When a Ga atom (bonded to 5 O; 3.85 Å from the defect) at an O vacancy holding one H (charge +1; as H on metal; the missing O was bonded to 2 In and 2 Ga; nearest metals Ga at 1.9 Å, In at 2.2 Å, Ga at 2.6 Å, In at 2.8 Å and In at 3.5 Å) in amorphous InGaZnO4 (cooled at 270 K/ps) is calculated with DFT (r2SCAN) (remark: such values missed their lab check; a learned potential made the glass), the ⁷¹Ga quadrupole coupling C_Q (eQV_zz/h) is 20.4 MHz and the electric field gradient asymmetry parameter is 0.05. When a Ga atom (bonded to 5 O; 3.42 Å from the defect) at an O vacancy holding one H (charge +1; as H on metal; the missing O was bonded to 3 Ga; nearest metals Ga at 1.7 Å, Ga at 1.9 Å, Ga at 2.1 Å, Ga at 3.3 Å and Ga at 3.4 Å) in am-Ga2O3 is calculated with DFT (r2SCAN) (remark: such values missed their lab check; a learned potential made the glass), the ⁷¹Ga quadrupole coupling C_Q (eQV_zz/h) is -12.8 MHz and the electric field gradient asymmetry parameter is 0.86. We ran DFT (r2SCAN) on a Ga atom (bonded to 5 O; 2.59 Å from the defect) at an O vacancy (charge +2; the missing O was bonded to 1 In and 2 Ga; nearest metals Ga at 2.1 Å, In at 2.4 Å, Ga at 2.6 Å, In at 3.3 Å and In at 3.3 Å) in amorphous In-Ga oxide (In:Ga = 2:1) (remark: such values missed their lab check; a learned potential made the glass) and found that its ⁷¹Ga quadrupole coupling C_Q (eQV_zz/h) is -20.8 MHz and its electric field gradient asymmetry parameter is 0.51. We ran HSE06 on r²SCAN geometries on a Ga atom (bonded to 4 O; 3.95 Å from the defect) at an O vacancy holding one H (charge -1; as H on metal; the missing O was bonded to 1 In, 1 Ga and 1 Zn; nearest metals Zn at 1.8 Å, In at 2.3 Å, Ga at 2.8 Å, Zn at 3.2 Å and Ga at 3.5 Å) in amorphous phase of In-Ga-Zn-O with 1:3:2 cation stoichiometry (remark: such values missed their lab check; a learned potential made the glass; metals trap two of the electrons, and in HSE06 such forms are almost never as stable as charge +1; includes a lasting rearrangement of the glass) and found that its ⁷¹Ga quadrupole coupling C_Q (eQV_zz/h) is 16.8 MHz. We ran r²SCAN with semicore states on a Ga atom (bonded to 5 O at 1.86 to 2.02 Å) in amorphous In-Ga oxide (In:Ga = 1:2) (defect-free, quenched sample 1) (remark: such values missed their lab check; a learned potential made the glass) and found that its ⁷¹Ga quadrupole coupling C_Q (eQV_zz/h) is 16.2 MHz. When a Ga atom (bonded to 4 O at 1.81 to 1.88 Å) (the lower in coupling of 2 such) in amorphous phase of In-Ga-Zn-O with 3:1:2 cation stoichiometry (undefected host, quenched structure no. 7) is calculated with HSE06 on r²SCAN geometries (remark: such values missed their lab check; a learned potential made the glass), the ⁷¹Ga quadrupole coupling C_Q (eQV_zz/h) is 11.9 MHz. When a Ga atom (bonded to 4 O at 1.80 to 1.85 Å) in amorphous indium gallium oxide with an atomic In:Ga ratio of 1:1 (undefected host, quenched structure no. 4) is calculated with DFT (r2SCAN) (remark: such values missed their lab check; a learned potential made the glass), the ⁷¹Ga quadrupole coupling C_Q (eQV_zz/h) is -12.7 MHz and the electric field gradient asymmetry parameter is 0.48. When a Ga atom (bonded to 4 O; 3.44 Å from the defect) at interstitial H (charge -1; as H on metal; nearest metals Ga at 1.6 Å, Zn at 2.4 Å, Ga at 3.0 Å, Ga at 3.2 Å and Zn at 3.3 Å) in amorphous gallium zinc oxide with an atomic Ga:Zn ratio of 1:1 is calculated with LAK on r²SCAN geometries (remark: such values missed their lab check; a learned potential made the glass; usually not the lowest form at this charge), the ⁷¹Ga quadrupole coupling C_Q (eQV_zz/h) is -13.7 MHz. When a Ga atom (bonded to 4 O; to 5 O without the defect; 3.58 Å from the defect) at interstitial H (charge -1; as a hydroxyl; nearest metals Zn at 2.4 Å, Zn at 2.5 Å, Ga at 2.8 Å, Ga at 2.9 Å and Zn at 2.9 Å) in amorphous In-Ga-Zn oxide (In:Ga:Zn = 1:3:6) is calculated with HSE06 on r²SCAN geometries (remark: such values missed their lab check; a learned potential made the glass; it may ionize in a larger cell; metals trap two of the electrons, and in HSE06 such forms are almost never as stable as charge +1; the sign means little, as η is near 1), the ⁷¹Ga quadrupole coupling C_Q (eQV_zz/h) is 25.2 MHz. When a Ga atom (bonded to 4 O; 2.71 Å from the defect) at an O vacancy holding one H (charge -1; as H on metal; the missing O was bonded to 1 In, 1 Ga and 2 Zn; nearest metals Zn at 1.6 Å, In at 2.0 Å, In at 2.2 Å, Zn at 2.3 Å and Ga at 3.0 Å) in amorphous phase of In-Ga-Zn-O with 4:2:3 cation stoichiometry is calculated with DFT (r2SCAN) (remark: such values missed their lab check; a learned potential made the glass; it may ionize in a larger cell; metals trap two of the electrons, and in HSE06 such forms are almost never as stable as charge +1), the ⁷¹Ga quadrupole coupling C_Q (eQV_zz/h) is 20.3 MHz and the electric field gradient asymmetry parameter is 0.82. When a Ga atom (bonded to 4 O at 1.81 to 1.93 Å) in amorphous In-Ga-Zn oxide (In:Ga:Zn = 1:1:2) (defect-free, quenched sample 3) is calculated with LAK on r²SCAN geometries (remark: such values missed their lab check; a learned potential made the glass), the ⁷¹Ga quadrupole coupling C_Q (eQV_zz/h) is 19.9 MHz. We ran LAK on r²SCAN geometries on a Ga atom (bonded to 4 O; 3.72 Å from the defect) at an O vacancy (charge 0; the missing O was bonded to 2 In, 1 Ga and 1 Zn; nearest metals Ga at 1.7 Å, Zn at 1.7 Å, In at 2.5 Å, In at 3.0 Å and Ga at 3.5 Å) in amorphous In-Ga-Zn oxide (In:Ga:Zn = 5:1:3) (remark: such values missed their lab check; a learned potential made the glass) and found that its ⁷¹Ga quadrupole coupling C_Q (eQV_zz/h) is 10.5 MHz. When a Ga atom (with a share of the trapped electrons; neighbours O at 1.86, 1.88 and 1.89 Å; nearest metal In at 2.74 Å; 1.31 Å from the defect) at an O vacancy holding one H (charge -1; as H on metal; the missing O was bonded to 3 In and 1 Ga; nearest metals Ga at 1.3 Å, In at 1.7 Å, In at 2.6 Å, In at 2.6 Å and In at 3.7 Å) in amorphous indium gallium oxide with an atomic In:Ga ratio of 3:1 is calculated with HSE06 on r²SCAN geometries (remark: such values missed their lab check; a learned potential made the glass; metals trap two of the electrons, and in HSE06 such forms are almost never as stable as charge +1), the ⁷¹Ga quadrupole coupling C_Q (eQV_zz/h) is 36.4 MHz and the electric field gradient asymmetry parameter is 0.34. When a Ga atom (bonded to 5 O; 3.92 Å from the defect) at an O vacancy holding two H (charge +2; as one H on metal and a hydroxyl; the missing O was bonded to 1 In and 2 Ga; nearest metals Ga at 1.6 Å, Ga at 2.0 Å, In at 2.6 Å, Ga at 3.2 Å and Ga at 3.3 Å) in amorphous phase of In-Ga-Zn-O with 1:4:1 cation stoichiometry is calculated with LAK on r²SCAN geometries (remark: such values missed their lab check; a learned potential made the glass), the ⁷¹Ga quadrupole coupling C_Q (eQV_zz/h) is -9.9 MHz. We ran DFT (r2SCAN) on a Ga atom (bonded to 4 O; 2.97 Å from the defect) at an O vacancy (charge +2; the missing O was bonded to 2 Ga and 1 Zn; nearest metals Ga at 2.0 Å, Zn at 2.4 Å, Ga at 2.9 Å, Ga at 3.0 Å and Ga at 3.1 Å) in amorphous gallium zinc oxide with an atomic Ga:Zn ratio of 5:1 (remark: such values missed their lab check; a learned potential made the glass; includes a lasting rearrangement of the glass) and found that its ⁷¹Ga quadrupole coupling C_Q (eQV_zz/h) is -18.0 MHz and its electric field gradient asymmetry parameter is 0.81. We ran HSE06 on r²SCAN geometries on a Ga atom (bonded to 4 O at 1.82 to 1.94 Å) in amorphous phase of In-Ga-Zn-O with 1:2:1 cation stoichiometry (undefected host, quenched structure no. 3) (remark: such values missed their lab check; a learned potential made the glass) and found that its ⁷¹Ga quadrupole coupling C_Q (eQV_zz/h) is 21.0 MHz.